{"compound": "Co₂FeSi", "space_group": "Fm3̄m, #225", "system": "Zn_Co, 1 out of 16", "method": "r2SCAN+rVV10", "density of states within about 0.4 eV of the Fermi level [states/eV per atom]": 0.410, "spin polarisation near the Fermi level [%]": -33.36, "net spin moment of the cell [μB]": 46.63, "largest spin moment on one atom [μB]": 3.146}
{"compound": "Ru₂FeAl", "space_group": "R3̄m, #166", "system": "Ir_Ru, 1 out of 16", "method": "HSE06", "density of states within about 0.4 eV of the Fermi level [states/eV per atom]": 0.389, "spin polarisation near the Fermi level [%]": -1.11, "net spin moment of the cell [μB]": 0.110, "largest spin moment on one atom [μB]": 3.532}
{"compound": "IrSn", "space_group": "P3̄m1, #164", "system": "Fe_Sn, 1 out of 18", "method": "PBEsol", "density of states within about 0.4 eV of the Fermi level [states/eV per atom]": 0.502, "spin polarisation near the Fermi level [%]": -2.16, "largest spin moment on one atom [μB]": 3.121}
{"compound": "AgCu", "space_group": "P4mm, #99", "system": "Au_Ag (site 2 of 5), 1 out of 20", "method": "r2SCAN", "density of states within about 0.4 eV of the Fermi level [states/eV per atom]": 0.272}
{"compound": "A15 Nb₃Ir", "system": "Ga_Ir, doped with 25% gallium", "method": "LDA (VWN)", "density of states within about 0.4 eV of the Fermi level [states/eV per atom]": 0.907}
{"compound": "D019 MoIr₃", "system": "Si_Ir, 1 out of 18", "method": "r2SCAN+rVV10", "density of states within about 0.4 eV of the Fermi level [states/eV per atom]": 0.640}
{"compound": "CoAg₄Cu₃", "space_group": "P3m1, #156", "system": "Pd_Ag (next to 9 Ag and 3 Cu), doped with 25% palladium", "method": "MN15-L", "density of states within about 0.4 eV of the Fermi level [states/eV per atom]": 0.434, "spin polarisation near the Fermi level [%]": -32.25, "net spin moment of the cell [μB]": 1.948, "largest spin moment on one atom [μB]": 2.196}
{"compound": "Ba₂CuZn₇", "space_group": "P4̄m2, #115", "system": "Ga_Zn (site 2 of 5), doped with 7.14% gallium", "method": "r2SCAN", "density of states within about 0.4 eV of the Fermi level [states/eV per atom]": 0.521}
{"compound": "VPd2NiGe2", "space_group": "P-4m2", "system": "neutral Pd-on-V antisite, 24-atom cell", "method": "optPBE-vdW", "density of states within about 0.4 eV of the Fermi level [states/eV per atom]": 0.769, "spin polarisation near the Fermi level [%]": -6.91, "net spin moment of the cell [μB]": 6.142, "largest spin moment on one atom [μB]": 1.506}
{"compound": "La₃CuN₃", "space_group": "P4/mmm, #123", "system": "neutral V_N (next to 1 Cu), 28 atoms per supercell", "method": "r2SCAN+SOC", "density of states within about 0.4 eV of the Fermi level [states/eV per atom]": 0.275}
{"compound": "Sr₂Pt₄AlSi₃", "space_group": "P4̄m2, #115", "method": "r2SCAN", "density of states within about 0.4 eV of the Fermi level [states/eV per atom]": 0.501}
{"compound": "InCu₃Ni₂Sn₂", "space_group": "C2/m, #12", "method": "OFR2", "remark": "doubtful: the cells may differ in a second way, such as a distortion that only some of them made, so their differences needn't come from the stated change", "density of states within about 0.4 eV of the Fermi level [states/eV per atom]": 0.340}